Calculated properties

When C8H8Br (space group No. 21) is calculated with r²SCAN, for the best-conducting or the mean polarisation, the first plasmon energy E_p (best-conducting or mean polarisation) is 4.12 eV.
When ordered LiCu2Ge0.5Si0.5 (space group No. 123) is calculated with r²SCAN, for the best-conducting or the mean polarisation, the first plasmon energy E_p (best-conducting or mean polarisation) is 2.09 eV.
When Bi2MgO (space group No. 53) is calculated with r²SCAN, for the best-conducting or the mean polarisation (remark: above a zero of ε1 at 0.18 eV that is too damped to count), the first plasmon energy E_p (best-conducting or mean polarisation) is 5.02 eV.
When Re2TiV (space group No. 225) is calculated with r²SCAN, for the best-conducting or the mean polarisation (remark: above a zero of ε1 at 1.24 eV that is too damped to count), the first plasmon energy E_p (best-conducting or mean polarisation) is 12.93 eV.
When N5TaY4 (space group No. 12) is calculated with r²SCAN, for the best-conducting or the mean polarisation, the first plasmon energy E_p (best-conducting or mean polarisation) is 2.07 eV.
We ran r²SCAN, for the best-conducting or the mean polarisation on B4HgN4 (space group No. 187) and found that its first plasmon energy E_p (best-conducting or mean polarisation) is 2.81 eV.
When As2C3Zr5 (space group No. 166) is calculated with r²SCAN, for the best-conducting or the mean polarisation (remark: above a zero of ε1 at 1.19 eV that is too damped to count), the first plasmon energy E_p (best-conducting or mean polarisation) is 19.49 eV.
We ran r²SCAN, for the best-conducting or the mean polarisation on NPrRh2Sb (space group No. 63) (remark: above a zero of ε1 at 1.03 eV that is too damped to count) and found that its first plasmon energy E_p (best-conducting or mean polarisation) is 15.26 eV.